{"formula": "OH-terminated wz-CoO(0001), 5.7 bridge-bonded OH per nm², a model for cobalt's native oxide", "case": "reaction [C2H3O2]* + HfCl4 → Cl* + [C2H3O2]HfCl3* at a full inhibitor layer of acetic acid (bound by AcOH + OH* → C2H3O2* + H2O; 5.7 per nm²), surface cell area 1.40 nm², p = 10 Pa", "xc": "transition-state theory on HSE06-D3(BJ)//r2SCAN+rVV10", "remark": "not checked against measurements; a higher saddle may lie on the way; an unconfirmed saddle; with estimated vibrations", "E_a(from adsorbed state, 250 °C) in the Arrhenius rate law [eV]": 0.20, "log10 of the forward rate constant from the adsorbed state (s⁻¹) at 250 °C": 11.2, "log10 of forward reaction events per site per second at 250 °C, disregarding the reverse reaction": 2.2}
{"formula": "COH* dissociation to CO* + H* on the NiAl(110) surface exposing both Al and Ni", "xc": "RPBE//rev-vdW-DF2", "barrier height from the adsorbed reactant to the transition state [eV]": 1.24}
{"formula": "the gas-phase dissociative ionization e⁻ + GaHI → GaI + H⁺ + 2 e⁻", "xc": "B2GP-PLYP-D3(BJ)//ωB97X-D3(BJ)", "remark": "not checked against measurements", "thermochemical threshold at 0 K [eV]": 14.56}
{"formula": "beta-Ga₂O₃", "sg": "C2/m, #12", "case": "pair made of an aluminum-for-gallium substitution and an oxygen interstitial, lowest-energy structure taken separately for each charge", "xc": "DD-r2SCAN", "remark": "the supercell may bias an open shell's anisotropy; not checked against measurements", "slope of defect formation energy vs. (001) biaxial tensile strain, charge state +1, Fermi level at VBM [meV/%]": -94, "first derivative of the defect formation energy with respect to tensile strain, [100] uniaxial stress, q = +1, Fermi level pinned at the top of the valence band [meV/%]": -5}
{"formula": "AlMe3 adsorbed on bare monoclinic HfO2(001)", "case": "molecularly adsorbed at 0.95 per nm²", "xc": "rev-vdW-DF2//r2SCAN+rVV10", "remark": "not checked against measurements; counts from the monomer, though the vapour can be largely dimers; the surface is metastable, as it has a lower form; at best metastable, as a reacted form is lower in r2SCAN+rVV10", "E_ads (negative for stable adsorption) [eV]": -1.98}
{"formula": "Mo(CH₂CHCH₂)(CO) adsorbed on the Mo(111) surface", "xc": "r2SCAN+rVV10//rev-vdW-DF2", "remark": "the same calculation in rev-vdW-DF2 missed its lab check", "formation energy ΔE_f with respect to solid molybdenum and gaseous CH₄, H₂O and H₂ [eV]": 2.61}
{"formula": "cubic MgO(100)", "sg": "Fm3̄m, #225", "case": "slab thickness 16.8 Å, 1×1 surface unit cell, geometry optimized, interplanar distance at the cut 2.10 Å, mixed Mg/O termination on both faces, Mg at depth 0.05 Å from the uppermost atom", "xc": "DFT-r2SCAN", "out-of-plane displacement Δz from the bulk site (positive outward) [Å]": -0.02, "in-plane displacement from the bulk position [Å]": 0.00, "q_Bader [e]": 1.68, "minimum Mg-O distance [Å]": 2.08}
{"formula": "cubic Ir", "sg": "Fm3̄m, #225", "case": "Al_Ir–O_Ir pair (with O off-center), 108-site supercell, pair separation 2.89 Å, lattice-site separation 2.72 Å, 1 common host neighbor, O coordinated by 3 Ir", "xc": "DFT-r2SCAN", "remark": "this method missed its lab check on indium's pairs in Cu and Ag; may include binding to the vacancy beside O", "binding energy (positive for attraction) [eV]": 0.071}